Formula; System; Functional; Remark; Result
Si(100)-(2×1), with one Cl on each dimer atom; one impact of a neutral 35 eV Ar atom, incident along the normal, aimed at a point 0.1 Å from the highest atom, which is Cl, on a line that passes 0.10 Å from Cl 1.9 Å above the top and 0.67 Å from Si at the top, slab at 0 K, depths below the host's highest atom, negative above it; r²SCAN molecular dynamics; one trajectory, not a mean; "Ek(projectile) at t = 66 fs 0.50 eV; Ek(projectile) at t = 105.4 fs 0.49 eV; Ek(projectile) at t = 147.4 fs 0.49 eV; Ek(projectile) at t = 189.4 fs 0.49 eV; Ek(projectile) at t = 228.4 fs 0.49 eV"
(0001) surface of graphite; one impact of a neutral 66 eV Ar atom, normal impact, aim point at in-plane distances of 0.70 and 0.72 Å from two outermost-layer C atoms, sample at 0 K, depths referenced to the topmost host atom, negative outward; r²SCAN molecular dynamics; one trajectory, not a mean; "Ek(projectile) at t = 0.7 fs 66.02 eV; Ek(projectile) at t = 4.4 fs 65.67 eV; Ek(projectile) at t = 8 fs 62.85 eV; Ek(projectile) at t = 11.9 fs 51.09 eV; Ek(projectile) at t = 15.5 fs 31.87 eV; Ek(projectile) at t = 16.5 fs 26.28 eV"
adsorbate-free monoclinic HfO2(-111); one impact of a neutral 35 eV Ar atom, incident along the normal, aimed at a point 0.1 Å from the middle of the widest gap between the top atoms, on a line that passes 0.30 Å from O 2.0 Å below the top and 1.78 Å from Hf 1.5 Å below the top, slab at 0 K, depths below the host's highest atom, negative above it; r²SCAN molecular dynamics; one trajectory, not a mean; "Ek(projectile) at t = 1 fs 35.04 eV; Ek(projectile) at t = 6 fs 34.99 eV; Ek(projectile) at t = 11 fs 34.61 eV; Ek(projectile) at t = 16.1 fs 33.22 eV; Ek(projectile) at t = 21.3 fs 28.73 eV; Ek(projectile) at t = 27.4 fs 15.41 eV"
Pt(111) without adsorbates; one impact of a neutral 14.3 eV Xe atom, 45° off normal, 0 K slab, initial line of flight 1.09 and 1.00 Å from two Pt atoms of the top layer, depth z positive into the slab from the outermost host atom; r²SCAN molecular dynamics; one trajectory, not a mean; "Ek(projectile) at t = 87.7 fs 6.08 eV; Ek(projectile) at t = 96.1 fs 5.76 eV; Ek(projectile) at t = 137.8 fs 7.11 eV; Ek(projectile) at t = 177.6 fs 7.36 eV; Ek(projectile) at t = 236.9 fs 7.34 eV; Ek(projectile) at t = 276.5 fs 7.29 eV"
restructured a-Si3N4 with NH2 and NH; one impact of a neutral 25 eV Ar atom, incident along the normal, aimed at a point 0.1 Å from the highest Si atom, on a line that passes 0.60 Å from H 0.7 Å above the top and 0.66 Å from N at the top, slab at 0 K, depths below the host's highest atom, negative above it; r²SCAN molecular dynamics; "the total energy wasn't well conserved; one trajectory, not a mean; a learned potential made the glass"; "Ek(projectile) at t = 1.2 fs 25.01 eV; Ek(projectile) at t = 7.1 fs 24.93 eV; Ek(projectile) at t = 13 fs 23.94 eV; Ek(projectile) at t = 19 fs 19.15 eV; Ek(projectile) at t = 24.1 fs 12.80 eV; Ek(projectile) at t = 26.5 fs 10.27 eV"
W(100) without adsorbates; one impact of a neutral 15 eV He atom, normal impact, aim point at in-plane distances of 1.86 and 1.99 Å from two outermost-layer W atoms, sample at 0 K, depths referenced to the topmost host atom, negative outward; r²SCAN molecular dynamics; one trajectory, not a mean; Ek(projectile) at t = 58.9 fs 11.30 eV
monolayer of MoS2; one impact of a neutral 25 eV He atom, incident along the normal, aimed at a point 0.1 Å from the highest Mo atom, on a line that passes 1.77 Å from S at the top and 1.80 Å from S at the top, slab at 0 K, depths below the host's highest atom, negative above it; r²SCAN molecular dynamics; one trajectory, not a mean; "Ek(projectile) at t = 0.4 fs 24.95 eV; Ek(projectile) at t = 2.3 fs 24.66 eV; Ek(projectile) at t = 4.2 fs 23.45 eV; Ek(projectile) at t = 6.1 fs 20.12 eV; Ek(projectile) at t = 8.3 fs 15.27 eV; Ek(projectile) at t = 10.2 fs 0.36 eV"
amorphous SiO2 with 1.4 free OH groups per nm²; one impact of a neutral 15 eV Ar atom, incident along the normal, aimed at a point 0.1 Å from the middle of the widest gap between the top atoms, on a line that passes 0.78 Å from O 3.4 Å below the top and 1.48 Å from Si 3.7 Å below the top, slab at 0 K, depths below the host's highest atom, negative above it; r²SCAN molecular dynamics; "the total energy wasn't well conserved; one trajectory, not a mean; a learned potential made the glass"; "Ek(projectile) at t = 1.3 fs 15.03 eV; Ek(projectile) at t = 8.8 fs 14.97 eV; Ek(projectile) at t = 16.3 fs 14.65 eV; Ek(projectile) at t = 23.8 fs 13.16 eV; Ek(projectile) at t = 32.8 fs 7.70 eV; Ek(projectile) at t = 46.3 fs 2.92 eV"
Cu(111) without adsorbates; one impact of a neutral 25 eV Cl atom, normal impact, aim point at in-plane distances of 0.71 and 1.90 Å from two outermost-layer Cu atoms, sample at 0 K, depths referenced to the topmost host atom, negative outward; r²SCAN molecular dynamics; one trajectory, not a mean; "Ek(projectile) at t = 37 fs 4.62 eV; Ek(projectile) at t = 48.5 fs 6.14 eV; Ek(projectile) at t = 70.6 fs 5.52 eV; Ek(projectile) at t = 94.6 fs 4.60 eV; Ek(projectile) at t = 107.4 fs 4.20 eV; Ek(projectile) at t = 134.7 fs 3.67 eV"